1. bare (100) face of TiN, reaction GaMe3 → GaMe2* + Me* (GaMe3 = trimethylgallium), 1.16 nm² supercell: r²SCAN+rVV10 (remark: the saddle may be that of another motion) QTAIM charge of the reacting Ga atom at the transition state 1.23 e, QTAIM charge of the reacting C atom at the transition state -0.40 e
2. F-terminated β-Ga$_2$O$_3$(010) (11.6 F/nm²), ligand transfer F* + AlCl(CH3)2 → Cl* + AlF(CH3)2, which hands Cl to a top Ga atom (originally bonded to 3 F and 2 O; already with 2 Cl in place of as many F), 1.37 nm² surface cell: r²SCAN+rVV10 (remark: the surface is metastable, as it has a lower form) Bader atomic charge of the reacting gallium atom in the transition-state structure 1.91 e, Bader atomic charge of the reacting fluorine atom in the transition-state structure -0.85 e, Bader atomic charge of the reacting aluminum atom in the transition-state structure 2.44 e, Bader atomic charge of the reacting chlorine atom in the transition-state structure -0.65 e
3. otherwise hydrogen-covered GaN (0001) face with a single In atom incorporated at the closest equivalent outermost-layer site not directly bonded to the reaction center, reaction NH3(g) + CH3* → NH2* + CH4(g) (exchange with a surface group; the molecule's H atom bonds to the surface group's C atom, and the rest of the molecule stays on the surface) at a surface Ga atom, H-covered to 0.75 monolayer, next to an H-covered Ga, 1.05 nm² periodic surface cell: r²SCAN+rVV10 q$_B$(reacting Ga, TS) 1.64 e, q$_B$(reacting C, TS) -0.43 e, q$_B$(reacting N, TS) -1.26 e, q$_B$(reacting H, TS) 0.33 e
4. bare GaN(10-10) facet, reaction HfCl4 → HfCl3* + Cl* (dissociative adsorption), 0.99 nm² surface cell: r²SCAN+rVV10 q$_B$(reacting Ga, TS) 1.67 e, q$_B$(reacting N, TS) -1.65 e, q$_B$(reacting Hf, TS) 2.45 e, q$_B$(reacting Cl, TS) -0.64 e